With HSE06, we obtain for Ba3Ho2OsO9 (P-3m1) (remark: 4f levels left out) a calculated least direct gap of 1.16 eV.